- Al₂Ga₂N₃As (Pm): PBEsol enthalpy of formation -0.6 eV/atom
- AuIn2 (C2/m): PBEsol enthalpy of formation -0.1 eV/atom [experiment: AuIn2 (Fm-3m): formation enthalpy = -18 kcal/mol, or -0.26 eV/atom (298.15 K)]
- Hf2Zr3Se10 (C2/m): SevenNet-l3i5 (machine-learned potential) (remark: doubtful: it relaxed to a cell whose proportions differ from the given one's by over 8%) enthalpy of formation -1.1 eV/atom
- NbMoS₄ (P6̄m2): LDA enthalpy of formation -1.3 eV/atom
- Co₂CdO₃ (Cm): r2SCAN (remark: doubtful: it includes the strain energy of another functional's geometry) enthalpy of formation -1.1 eV/atom
- Ga₃AsBi₂ (P3m1): PBEsol enthalpy of formation 0.0 eV/atom
- MoVNbSc (Pm): vdW-DF-cx (remark: doubtful: it includes the strain energy of another functional's geometry) enthalpy of formation 0.1 eV/atom
- Zn2PI (P3m1): LDA enthalpy of formation -0.3 eV/atom
- PbAgSi (P6₃/mmc): LDA (remark: doubtful: it includes the strain energy of another functional's geometry) enthalpy of formation 0.5 eV/atom
- Ga₅PAsSb₃ (R3m): r2SCAN (remark: doubtful: it includes the strain energy of another functional's geometry) enthalpy of formation -0.3 eV/atom
- SnMg₁₄Li (Amm2): PET-OMat-S (machine-learned potential) enthalpy of formation -0.1 eV/atom
- MoSSe, 2D slab: PET-OMat-S (machine-learned potential) enthalpy of formation -0.5 eV/atom